Relaxed structures from a DFT study of these cases:
- an O vacancy with added 2 H near the interface of La-doped HfO2/SiO2 on Si(001)
- an O vacancy near the interface of La-doped HfO2/SiO2 on Si(001)

They can include metastable forms and reference structures, such as a clean host or a free molecule. Learned potentials proposed many of the starting structures, and made any amorphous part.

A periodic cell (H6Hf29La4O127Si122, charge +1, net moment 1 μB), relaxed in r2SCAN:
288
Lattice="10.8885 0 0 0 10.8885 0 -0.2157 0.2866 38.3443" pbc="T T T"
Si 7.339 1.521 0.133
Si 6.432 6.63 0.3
Si 3.556 9.506 0.258
Si 1.638 7.038 0.437
Si 9.239 3.995 0.46
Si 4.294 4.374 0.477
Si 9.925 10.058 0.477
Si 0.674 0.983 0.576
Si 5.529 2.66 1.492
Si 5.324 8.356 1.501
Si 10.874 8.242 1.642
Si 2.499 0.073 1.744
Si 8.007 5.539 1.699
Si 8.247 0.121 1.796
Si 10.761 2.805 1.802
Si 2.776 5.55 1.835
Si 4.036 1.446 2.915
Si 6.731 9.625 2.944
Si 6.728 4.087 3.028
Si 9.447 6.907 2.972
Si 1.321 4.172 3.058
Si 4.09 7.009 3.079
Si 1.265 9.567 3.142
Si 9.45 1.515 3.231
Si 5.371 0.095 4.334
Si 8.097 8.27 4.348
Si 2.709 2.8 4.371
Si 5.41 5.538 4.384
Si 10.817 5.557 4.372
Si 10.832 0.089 4.49
Si 8.063 2.853 4.519
Si 2.679 8.267 4.478
Si 4.026 4.194 5.739
Si 6.785 6.892 5.747
Si 6.695 1.441 5.777
Si 1.352 1.457 5.781
Si 9.482 4.221 5.786
Si 1.291 6.889 5.772
Si 9.439 9.61 5.767
Si 4.051 9.653 5.771
Si 8.094 0.09 7.123
Si -0.035 2.84 7.121
Si 5.366 2.837 7.134
Si 2.664 5.533 7.122
Si 5.414 8.267 7.109
Si 10.829 8.273 7.131
Si 2.704 0.108 7.161
Si 8.139 5.571 7.16
Si 4.033 1.486 8.521
Si 9.47 1.465 8.456
Si 1.321 4.186 8.495
Si 6.758 4.188 8.483
Si 4.04 6.906 8.46
Si 9.495 6.931 8.516
Si 1.323 9.625 8.493
Si 6.759 9.629 8.493
Si -0.026 0.144 9.829
Si 8.098 2.8 9.847
Si 5.399 5.56 9.845
Si 5.429 0.132 9.858
Si 2.661 2.833 9.881
Si -0.016 5.567 9.856
Si 2.695 8.251 9.857
Si 8.123 8.287 9.866
Si 9.497 4.167 11.135
Si 4.047 4.19 11.203
Si 6.763 6.915 11.213
Si 4.071 9.649 11.172
Si 9.49 9.694 11.164
Si 1.306 1.486 11.254
Si 6.74 1.483 11.288
Si 1.362 6.884 11.252
Si 8.129 5.472 12.495
Si -0.026 8.34 12.49
Si 2.742 0.115 12.55
Si 8.177 0.137 12.606
Si 10.81 2.887 12.597
Si 2.726 5.479 12.644
Si 5.426 8.324 12.567
Si 5.323 2.856 12.66
Si 9.521 6.881 13.715
Si 4.098 6.927 13.908
Si 1.345 9.682 13.864
Si 9.478 1.546 14.001
Si 6.766 4.205 13.956
Si 6.822 9.661 13.95
Si 3.942 1.487 14.072
Si 1.342 4.106 14.053
Si 0.359 0.504 15.11
Si 0.244 5.893 15.107
Si 8.017 7.974 15.109
Si 2.508 8.102 15.165
Si 5.66 0.369 15.255
Si 5.702 5.853 15.254
Si 2.021 2.221 15.431
Si 7.856 2.655 15.375
O 1.354 7.013 15.558
O 6.746 1.498 15.743
O 6.866 6.951 15.674
O 9.014 8.428 16.321
H -0.042 10.906 16.446
H 5.107 5.294 16.492
O 10.411 5.445 16.485
O 3.176 8.671 16.538
O 5.041 10.566 16.582
O 8.357 3.345 16.762
O 2.062 2.399 17.088
Si 3.846 9.864 17.401
O 2.71 10.911 17.794
Si 9.101 8.33 17.928
Si 10.709 5.638 18.064
Si 1.937 1.335 18.349
Si 8.315 3.974 18.262
O 7.427 5.326 18.314
O 1.413 5.557 18.341
O 9.587 9.763 18.439
O 10.109 7.135 18.483
O 7.635 7.98 18.48
O 0.394 0.895 18.642
O 9.813 4.448 18.737
O 4.53 9.27 18.736
O 5.408 6.748 19.025
O 7.659 2.87 19.228
Si 7.018 6.639 19.181
Si 10.381 10.721 19.481
Si 4.472 7.909 19.64
O 2.549 1.846 19.745
O 2.973 7.34 19.674
Si 2.147 5.931 19.774
O 5.821 1.005 19.947
O 3.296 4.821 20.126
O 0.428 9.638 20.293
Si 6.64 2.324 20.364
O 9.404 0.571 20.497
O 5.631 3.576 20.732
O 7.506 6.658 20.714
O 0.922 6.06 20.767
O 2.981 9.904 20.911
O 5.237 8.48 20.977
Hf 4.847 10.625 21.138
Si 4.308 4.369 21.303
La 10.108 7.443 21.408
O 0.465 3.087 21.534
Si 1.516 9.821 21.533
H 9.645 4.96 21.561
Hf 2.125 2.051 21.695
O 7.499 2.091 21.732
O 8.507 9.169 21.679
O 5.029 5.566 22.137
Hf 8.418 0.245 22.192
O 1.192 0.336 22.298
O 3.961 1.02 22.34
Hf 6.864 8.211 22.323
O 3.438 3.508 22.363
Si 10.718 4.275 22.387
O 1.144 8.584 22.464
O 6.353 10.386 22.473
La 7.352 4.396 22.847
H 0.84 5.148 22.977
O 7.832 6.69 23.18
O 9.697 0.453 23.624
O 9.788 3.799 23.656
O 2.655 6.774 23.653
O 10.214 7.39 23.749
O 5.296 8.104 23.794
Hf 4.493 6.344 23.935
O 1.941 2.078 23.992
O 5.736 2.701 24.11
Hf 3.978 1.782 24.229
Hf 1.155 7.787 24.42
O 7.569 9.05 24.36
Hf 0.53 0.766 24.613
O 6.207 5.209 24.637
O 1.365 9.829 24.943
Hf 8.647 7.445 24.986
O 4.157 10.82 24.983
Hf 5.829 9.692 25.208
O 0.791 5.812 25.317
Hf 10.537 4.18 25.573
O 8.949 5.495 25.671
O 10.337 2.063 25.809
Hf 5.882 3.697 25.914
O 4.112 5.748 25.866
O 4.143 2.636 26.218
O 2.154 7.812 26.307
O 9.827 8.405 26.296
O 7.616 2.96 26.43
O 4.714 8.623 26.499
O 1.837 0.809 26.642
Hf 2.714 9.778 26.567
O 6.606 10.829 26.649
Hf 2.236 5.805 26.766
O 1.442 3.864 26.853
O 7.361 7.381 26.861
Hf 5.31 6.84 27.351
Hf 9.064 1.914 27.463
O 9.792 4.041 27.536
O 6.242 5.022 27.476
Hf 8.228 5.453 27.6
Hf 3.069 1.936 27.816
O 9.588 10.852 27.765
O 3.976 10.836 27.942
Hf 8.922 8.762 28.01
O 3.712 5.913 28.285
O 0.985 6.058 28.38
O 1.624 9.515 28.391
Hf 6.054 0.306 28.524
O 9.173 6.787 28.744
O 10.637 2.084 28.833
Hf 0.59 3.99 28.827
O 7.517 1.74 28.952
O 4.943 2.084 29.047
O 7.335 9.585 29.054
O 2.435 3.341 29.184
Hf 0.255 11 29.189
O 5.678 7.231 29.287
O 8.008 4.589 29.465
O 10.258 9.118 29.518
O 2.17 0.873 29.556
Hf 1.059 7.669 29.681
O 3.117 7.976 29.782
Hf 3.16 9.99 29.956
Hf 6.634 3.266 30.143
O 5.163 10.188 30.148
Hf 4.05 6.142 30.231
O 5.046 4.412 30.515
Hf 6.388 8.612 30.64
O -0.122 4.605 30.676
O 2.087 5.783 30.827
Hf 9.016 5.863 30.845
O 8.008 7.573 30.936
O 10.65 7.114 31.046
La 3.522 2.304 31.138
O -0.158 0.496 31.199
O 1.425 9.213 31.176
O 6.049 1.987 31.661
O 5.014 7.43 31.74
O 1.13 2.874 31.752
Si 1.278 4.659 31.795
O 3.272 10.858 31.848
O 7.786 4.254 31.876
La 9.689 8.934 32.001
Si -0.004 1.769 32.194
O 9.391 2.331 32.319
O 2.902 4.302 32.508
O 7.178 9.588 32.464
O 9.204 6.523 32.959
Hf 2.213 9.667 33.043
Si 8.425 3.374 33.085
O 0.612 5.195 33.162
Si 5.969 1.954 33.285
Si 4.559 7.426 33.312
O 3.025 7.909 33.375
O 4.763 3.027 33.623
O 0.485 1.317 33.7
O 4.746 5.854 33.743
O 5.697 0.45 33.821
Si 3.922 4.445 33.755
O 7.325 2.532 33.925
Si 10.1 5.583 33.883
O 0.239 9.706 33.883
Si 6.407 9.853 33.873
O 5.435 8.553 34.1
O 9.27 4.21 34.164
O 3.003 10.651 34.595
Si 0.005 11.067 34.776
O 3.172 4.454 35.161
O 7.335 9.884 35.225
O 9.384 0.526 35.263
O 10.49 6.184 35.329
Si 2.582 0.401 35.983
O 2.709 2.019 36.017
O 0.961 10.991 36.087
Si 8.2 10.815 36.224
Si 2.47 3.58 36.301
O 0.923 4.063 36.381
Si 0.082 5.426 36.661
O 7.226 0.99 37.028
O 3.46 10.653 37.212
H 6.86 7.432 37.41
O 8.998 9.963 37.369
O 9.675 5.038 37.534
O 0.959 6.505 37.471
H 0.806 1.831 37.61
O 3.183 3.939 37.694
O 8.023 3.136 38.202
O 5.099 5.781 38.186
O 2.421 8.493 38.23

A periodic cell (H6Hf29La4O127Si122, charge +1, net moment 1 μB), relaxed in r2SCAN:
288
Lattice="10.8885 0 0 0 10.8885 0 -0.2157 0.2866 38.3443" pbc="T T T"
Si 7.346 1.475 0.15
Si 6.405 6.548 0.312
Si 3.569 9.454 0.274
Si 9.27 3.923 0.47
Si 1.667 6.987 0.485
Si 9.942 10.01 0.474
Si 0.687 0.936 0.594
Si 4.28 4.304 0.555
Si 5.542 2.597 1.516
Si 5.328 8.293 1.511
Si 10.878 8.185 1.642
Si 8.02 5.476 1.683
Si 2.512 0.019 1.754
Si 8.255 0.06 1.789
Si 10.766 2.744 1.832
Si 2.785 5.504 1.894
Si 4.043 1.386 2.942
Si 6.746 4.032 3.042
Si 9.447 6.848 2.979
Si 6.738 9.565 2.954
Si 1.32 4.115 3.095
Si 4.103 6.965 3.12
Si 1.267 9.511 3.153
Si 9.449 1.447 3.251
Si 5.373 10.915 4.349
Si 2.71 2.739 4.392
Si 5.42 5.478 4.395
Si 10.807 5.497 4.39
Si 8.095 8.205 4.356
Si 8.064 2.789 4.531
Si 2.675 8.213 4.495
Si 10.83 10.913 4.499
Si 1.348 1.391 5.801
Si 6.693 1.378 5.797
Si 4.029 4.134 5.756
Si 9.477 4.156 5.81
Si 1.286 6.829 5.791
Si 6.787 6.828 5.768
Si 9.436 9.544 5.782
Si 4.047 9.591 5.796
Si 5.359 2.771 7.147
Si 10.844 2.769 7.134
Si 2.658 5.466 7.133
Si 5.405 8.196 7.122
Si 10.82 8.207 7.143
Si 8.089 10.909 7.133
Si 8.132 5.505 7.178
Si 2.696 10.93 7.178
Si 4.021 1.422 8.539
Si 9.461 1.392 8.48
Si 1.309 4.119 8.509
Si 6.748 4.12 8.505
Si 4.032 6.835 8.483
Si 9.486 6.867 8.535
Si 1.308 9.559 8.514
Si 6.748 9.56 8.507
Si 8.083 2.726 9.86
Si 2.639 2.76 9.89
Si -0.033 5.495 9.865
Si 5.388 5.485 9.865
Si 2.675 8.179 9.866
Si 8.108 8.22 9.878
Si -0.041 10.958 9.855
Si 5.415 10.952 9.863
Si 4.024 4.106 11.219
Si 9.48 4.093 11.153
Si 6.756 6.844 11.233
Si 4.051 9.583 11.176
Si 9.466 9.62 11.197
Si 1.289 1.419 11.283
Si 6.722 1.408 11.306
Si 1.338 6.811 11.266
Si 8.113 5.39 12.512
Si -0.057 8.25 12.508
Si 10.781 2.812 12.621
Si 2.697 5.398 12.641
Si 5.403 8.259 12.558
Si 2.726 10.93 12.564
Si 8.154 10.965 12.633
Si 5.289 2.759 12.67
Si 9.506 6.782 13.764
Si 4.07 6.857 13.887
Si 1.31 9.615 13.863
Si 6.719 4.124 13.955
Si 6.777 9.6 13.962
Si 3.926 1.389 14.121
Si 9.439 1.494 14.054
Si 1.32 4.03 14.075
Si 0.34 0.442 15.122
Si 7.96 7.899 15.071
Si 2.479 8.027 15.12
Si 0.25 5.807 15.152
Si 5.659 5.781 15.233
Si 5.637 0.277 15.322
Si 2.01 2.155 15.446
Si 7.783 2.606 15.406
O 1.354 6.935 15.595
O 6.835 6.866 15.679
O 6.712 1.421 15.825
O 8.934 8.39 16.31
H 5.066 5.233 16.481
O 3.153 8.573 16.51
H -0.044 10.811 16.452
O 10.541 5.362 16.612
O 5.053 10.447 16.681
O 8.205 3.389 16.796
O 2.06 2.358 17.128
Si 3.782 9.757 17.384
O 2.652 10.827 17.743
Si 8.918 8.317 17.899
Si 10.545 5.617 18.179
Si 1.928 1.255 18.337
Si 8.15 3.982 18.299
O 7.303 5.355 18.445
O 7.424 8.003 18.412
O 9.892 7.109 18.536
O 9.463 9.715 18.46
O 0.369 0.843 18.627
O 9.647 4.426 18.805
O 4.265 9.126 18.801
O 1.092 5.61 18.93
O 5.255 6.683 19.194
Si 6.885 6.698 19.245
O 7.545 2.87 19.275
Si 10.311 10.699 19.421
O 2.553 1.657 19.781
Si 4.288 7.827 19.789
O 5.65 1.173 19.995
O 2.831 7.169 20.127
Si 2.054 5.743 20.221
O 0.313 9.609 20.299
O 9.33 0.586 20.412
O 3.127 4.559 20.36
Si 6.533 2.442 20.45
O 7.487 6.931 20.736
O 5.605 3.714 20.841
O 5.123 8.528 20.995
O 2.847 9.852 20.969
Hf 4.729 10.645 21.028
La 9.982 7.519 21.278
O 0.587 3.142 21.376
H 9.581 4.903 21.391
Si 4.297 4.372 21.515
O 1.008 5.709 21.54
Si 1.381 9.837 21.558
Hf 2.162 2.003 21.719
O 7.448 2.11 21.783
O 8.608 9.16 21.834
Si -0.024 4.454 22.015
Hf 8.387 0.255 22.094
O 4.649 5.788 22.16
O 6.4 10.461 22.158
O 1.023 0.369 22.274
Hf 6.756 8.352 22.281
O 3.897 0.896 22.39
O 0.98 8.593 22.497
O 3.569 3.371 22.576
H 2.866 7.57 22.949
O 7.134 6.777 23.448
O 10.435 4.205 23.549
O 9.473 0.942 23.588
O 9.973 7.292 23.609
O 5.141 8.442 23.644
O 2.798 7.196 23.835
La 7.973 3.199 23.869
O 1.882 2.059 23.966
Hf 4.988 6.449 24.016
Hf 3.991 1.759 24.25
O 7.518 9.24 24.334
O 5.89 2.172 24.423
O 6.139 4.691 24.434
Hf 0.84 7.952 24.52
Hf 0.434 0.926 24.62
Hf 8.44 7.502 24.91
O 1.199 9.971 24.931
O 4.014 10.814 25.067
O 0.893 6.007 25.233
Hf 5.727 9.672 25.247
Hf 10.688 4.41 25.614
O 8.93 5.544 25.648
O 10.232 2.357 25.686
O 4.217 5.787 25.796
O 9.893 8.5 26.005
O 3.983 2.76 26.15
Hf 5.763 3.741 26.065
O 7.613 2.949 26.275
O 2.01 7.953 26.338
Hf 2.652 9.886 26.52
O 1.734 0.936 26.641
O 4.562 8.696 26.595
Hf 2.342 5.982 26.73
O 6.571 10.817 26.698
O 1.456 4.087 26.813
O 7.52 7.606 26.96
Hf 5.405 6.957 27.256
O 6.428 5.148 27.379
Hf 9.088 2.106 27.487
O 9.838 4.225 27.593
O 9.657 11.047 27.606
Hf 8.405 5.718 27.677
Hf 3.085 1.958 27.802
Hf 8.98 8.999 27.817
O 3.94 10.911 27.936
O 3.828 5.975 28.191
O 1.149 6.143 28.405
O 1.572 9.656 28.361
Hf 6.071 0.388 28.532
O 9.584 7.109 28.492
O 10.687 2.24 28.807
O 7.568 1.933 28.911
O 4.987 2.184 28.934
Hf 0.7 4.157 28.883
O 2.497 3.379 29.102
O 7.447 9.726 29.058
Hf 0.282 0.284 29.178
O 5.727 7.323 29.226
O 8.041 4.89 29.525
Hf 0.869 7.867 29.511
O 10.187 9.359 29.472
O 2.191 0.955 29.576
O 2.972 7.977 29.748
Hf 3.143 10.026 29.926
O 5.173 10.184 30.073
Hf 6.712 3.439 30.176
Hf 4.039 6.243 30.152
O 5.08 4.495 30.49
Hf 6.469 8.654 30.561
O -0.116 4.681 30.691
O 2.258 5.467 30.84
O 8.115 7.603 30.798
Hf 9.105 5.92 31.048
O -0.162 7.228 31.047
La 3.557 2.424 31.121
O 1.389 9.373 31.084
O 10.665 0.595 31.172
O 6.109 2.055 31.595
O 1.13 2.885 31.686
O 5.054 7.472 31.655
O 3.312 10.921 31.796
O 7.804 4.302 31.921
Si 1.314 4.61 31.889
La 9.709 9.099 31.944
Si 0.006 1.815 32.209
O 9.44 2.445 32.373
O 7.229 9.579 32.418
O 2.785 4.182 32.788
O 9.205 6.612 33.032
Hf 2.241 9.734 32.997
Si 6.005 1.956 33.228
Si 8.428 3.419 33.152
O 0.527 5.212 33.157
Si 4.568 7.451 33.223
O 3.037 7.954 33.234
O 4.824 3.046 33.556
O 4.714 5.876 33.65
O 5.724 0.442 33.712
O 0.521 1.334 33.683
Si 3.966 4.436 33.849
O 0.261 9.742 33.823
Si 6.44 9.85 33.828
O 7.345 2.51 33.92
Si 10.081 5.645 33.971
O 5.45 8.56 34.025
O 9.194 4.304 34.241
O 3.023 10.638 34.574
Si 0.027 11.079 34.766
O 9.4 0.523 35.228
O 7.357 9.897 35.174
O 3.48 4.429 35.363
O 10.523 6.216 35.395
Si 2.617 0.376 35.989
O 2.772 1.992 35.993
O 0.99 10.984 36.057
O 1.03 4.077 36.228
Si 8.22 10.805 36.217
Si 2.561 3.547 36.355
Si 0.154 5.376 36.683
O 7.233 0.96 37.013
O 3.469 10.592 37.202
O 9.035 9.944 37.331
H 6.812 7.343 37.406
O 9.765 4.896 37.521
O 1.031 6.42 37.515
H 0.819 1.798 37.627
O 3.091 3.838 37.833
O 8.043 3.079 38.195
O 5.064 5.699 38.2
O 2.427 8.447 38.235

A periodic cell (H6Hf29La4O127Si122), relaxed in r2SCAN:
288
Lattice="10.8885 0 0 0 10.8885 0 -0.2157 0.2866 38.3443" pbc="T T T"
Si 7.361 1.5 0.136
Si 6.434 6.61 0.326
Si 3.561 9.485 0.304
Si 1.648 7.019 0.45
Si 9.251 3.976 0.474
Si 4.307 4.352 0.507
Si 9.962 10.046 0.495
Si 0.7 0.966 0.611
Si 5.539 2.631 1.493
Si 5.327 8.333 1.523
Si 8.014 5.516 1.71
Si -0.003 8.216 1.651
Si 2.506 0.045 1.787
Si 8.259 0.096 1.79
Si 10.764 2.788 1.818
Si 2.781 5.529 1.845
Si 4.043 1.43 2.938
Si 6.727 4.065 3.041
Si 9.447 6.889 2.987
Si 6.737 9.609 2.957
Si 1.322 4.156 3.077
Si 4.086 6.989 3.102
Si 9.447 1.493 3.244
Si 1.258 9.541 3.173
Si 5.373 0.073 4.347
Si 2.705 2.782 4.383
Si 5.404 5.514 4.39
Si 10.812 5.536 4.384
Si 8.092 8.247 4.358
Si 10.819 0.067 4.501
Si 8.057 2.829 4.524
Si 2.673 8.242 4.496
Si 1.343 1.434 5.794
Si 6.69 1.42 5.795
Si 4.018 4.174 5.756
Si 9.474 4.198 5.798
Si 1.281 6.866 5.793
Si 6.776 6.868 5.759
Si 4.045 9.631 5.787
Si 9.427 9.588 5.785
Si 8.08 0.064 7.134
Si 5.354 2.813 7.143
Si 10.839 2.814 7.126
Si 2.651 5.506 7.134
Si 5.401 8.24 7.116
Si 10.815 8.25 7.141
Si 2.692 0.084 7.168
Si 8.126 5.545 7.166
Si 9.454 1.441 8.469
Si 4.015 1.464 8.534
Si 1.302 4.16 8.508
Si 6.741 4.165 8.497
Si 4.024 6.883 8.476
Si 9.477 6.908 8.527
Si 1.306 9.603 8.507
Si 6.74 9.603 8.505
Si -0.045 0.119 9.836
Si 5.405 0.104 9.862
Si 2.637 2.806 9.887
Si 8.075 2.771 9.852
Si -0.038 5.542 9.859
Si 5.38 5.535 9.852
Si 2.672 8.225 9.865
Si 8.099 8.26 9.871
Si 9.472 4.142 11.141
Si 4.017 4.167 11.213
Si 6.738 6.891 11.226
Si 4.045 9.625 11.185
Si 9.465 9.666 11.171
Si 1.283 1.461 11.269
Si 6.711 1.454 11.297
Si 1.333 6.859 11.264
Si 8.105 5.446 12.494
Si -0.057 8.312 12.492
Si 8.146 0.105 12.604
Si 10.781 2.86 12.599
Si 2.693 5.454 12.649
Si 5.393 8.296 12.573
Si 2.71 10.974 12.562
Si 5.284 2.822 12.656
Si 9.492 6.854 13.729
Si 6.727 4.177 13.943
Si 4.056 6.907 13.925
Si 1.309 9.65 13.877
Si 9.442 1.518 14
Si 6.788 9.633 13.96
Si 3.904 1.459 14.093
Si 1.304 4.082 14.066
Si 0.321 0.48 15.111
Si 0.211 5.864 15.116
Si 7.973 7.938 15.105
Si 5.664 5.817 15.242
Si 2.462 8.075 15.182
Si 5.621 0.338 15.254
Si 7.808 2.623 15.345
Si 1.972 2.199 15.44
O 1.319 6.978 15.607
O 6.827 6.913 15.684
O 6.707 1.467 15.752
O 8.956 8.378 16.343
H 5.073 5.247 16.478
O 10.365 5.401 16.495
H -0.074 10.889 16.454
O 3.119 8.664 16.564
O 5.014 10.535 16.599
O 8.296 3.331 16.735
O 1.972 2.386 17.111
Si 3.797 9.863 17.401
O 2.684 10.924 17.821
Si 9.035 8.279 17.941
Si 10.6 5.574 18.075
Si 8.213 3.936 18.231
O 7.352 5.305 18.308
Si 1.871 1.324 18.367
O 1.272 5.498 18.459
O 10.012 7.066 18.522
O 7.57 7.963 18.52
O 9.567 9.692 18.46
O 0.351 0.827 18.69
O 9.705 4.386 18.746
O 4.441 9.286 18.778
O 5.342 6.733 19.001
O 7.512 2.831 19.166
Si 6.949 6.608 19.184
Si 10.312 10.668 19.509
O 2.906 7.3 19.615
Si 4.395 7.879 19.613
O 2.456 1.846 19.779
Si 2.07 5.914 19.827
O 5.63 1.026 19.901
O 3.187 4.756 20.122
Si 6.495 2.313 20.31
O 0.305 9.598 20.411
O 9.286 0.536 20.463
O 5.559 3.613 20.727
O 7.41 6.602 20.73
O 0.988 6.131 20.961
O 5.114 8.448 20.971
O 2.837 9.845 21.013
Hf 4.694 10.601 21.083
Si 4.234 4.397 21.293
La 10.036 7.395 21.413
O 7.362 2.049 21.662
Hf 2.042 2.132 21.718
O 0.402 3.173 21.694
O 8.375 9.118 21.657
Si 1.382 9.843 21.651
H 9.639 5.031 21.755
Hf 8.254 0.211 22.123
O 4.855 5.683 22.051
O 1.056 0.419 22.303
O 3.865 1.01 22.326
Hf 6.72 8.197 22.3
O 3.43 3.535 22.413
O 6.213 10.36 22.4
Si 10.699 4.332 22.688
O 1.007 8.705 22.707
La 7.326 4.363 22.756
O 7.597 6.671 23.232
H 1.748 5.903 23.375
O 9.509 0.432 23.572
O 9.461 3.697 23.676
O 10.031 7.344 23.704
O 2.342 6.589 23.761
O 5.112 8.098 23.823
Hf 4.372 6.323 23.921
O 1.922 2.073 24.018
O 5.771 2.545 24.127
Hf 3.945 1.777 24.198
O 7.43 9.056 24.311
Hf 0.341 0.863 24.455
O 5.946 5.093 24.5
Hf 0.744 8.033 24.689
Hf 8.47 7.424 24.943
O 4.051 10.837 25.047
O 1.181 10.067 25.123
Hf 5.76 9.721 25.24
Hf 10.471 4.308 25.447
O 8.773 5.48 25.617
O 0.526 6.101 25.571
O 10.367 2.154 25.76
Hf 5.908 3.617 25.875
O 4.043 5.946 25.878
O 9.893 8.432 26.089
O 4.139 2.645 26.221
O 2.139 7.977 26.253
O 7.614 2.883 26.434
O 4.709 8.684 26.572
Hf 2.732 9.89 26.625
O 6.621 10.829 26.637
O 1.424 4.037 26.77
Hf 2.178 5.945 26.757
O 7.367 7.463 26.817
O 1.764 0.809 27.121
O 6.25 5.067 27.338
Hf 5.301 6.874 27.347
Hf 9.13 1.975 27.439
O 9.785 4.117 27.507
Hf 8.234 5.516 27.611
O 9.684 10.903 27.655
Hf 3.218 1.962 27.933
Hf 9.04 8.828 27.934
O 4.092 10.872 27.985
O 3.706 6.005 28.302
O 1.038 6.15 28.428
Hf 6.167 0.309 28.539
O 1.824 9.474 28.487
O 9.218 6.886 28.648
Hf 0.64 4.051 28.748
O 10.709 2.157 28.792
O 7.621 1.754 28.972
O 7.466 9.578 29.027
Hf 0.451 11.082 28.993
O 5.057 2.099 29.09
O 2.484 3.392 29.168
O 5.771 7.2 29.284
O 10.417 9.178 29.391
O 7.989 4.686 29.474
O 2.33 0.912 29.694
Hf 1.2 7.702 29.768
O 3.263 8.002 29.961
Hf 3.294 10.014 30.04
Hf 6.724 3.26 30.185
Hf 4.139 6.133 30.249
O 5.305 10.195 30.165
O 5.118 4.392 30.529
O -0.051 4.641 30.641
Hf 6.484 8.582 30.635
O 2.168 5.803 30.847
Hf 9.094 5.881 30.888
O 8.132 7.611 30.917
O 10.698 7.172 31.044
O -0.048 0.521 31.054
La 3.6 2.311 31.221
O 1.486 9.217 31.26
O 6.109 1.976 31.693
O 1.184 2.897 31.744
Si 1.342 4.666 31.781
O 5.178 7.364 31.766
O 7.889 4.187 31.866
La 9.806 9.077 31.887
O 3.406 10.815 31.932
Si 0.076 1.738 32.12
O 9.443 2.228 32.29
O 2.98 4.302 32.521
O 7.256 9.586 32.455
O 9.232 6.417 32.935
Si 8.522 3.299 33.077
O 0.694 5.223 33.146
Hf 2.31 9.624 33.108
Si 6.038 1.932 33.318
Si 4.681 7.388 33.327
O 3.145 7.865 33.369
O 0.567 1.249 33.617
O 4.823 3.003 33.654
O 5.773 0.427 33.841
Si 3.987 4.431 33.787
O 4.845 5.818 33.776
O 7.401 2.512 33.939
Si 10.167 5.532 33.876
O 0.296 9.668 33.88
Si 6.5 9.834 33.877
O 9.413 4.11 34.132
O 5.541 8.526 34.109
O 3.077 10.612 34.656
Si 0.059 11.051 34.745
O 9.441 0.534 35.222
O 3.217 4.444 35.177
O 7.428 9.868 35.22
O 10.505 6.147 35.323
Si 2.622 0.396 36.022
O 2.753 2.014 36.009
O 0.998 11.002 36.065
Si 8.274 10.821 36.219
Si 2.499 3.571 36.316
O 0.95 4.05 36.364
Si 0.101 5.406 36.672
O 7.282 0.984 37.01
O 3.47 10.66 37.268
H 6.86 7.417 37.436
O 9.083 9.977 37.352
O 9.697 5.009 37.538
O 0.974 6.494 37.467
H 0.852 1.798 37.642
O 3.188 3.929 37.713
O 8.035 3.124 38.201
O 5.105 5.76 38.197
O 2.424 8.482 38.234
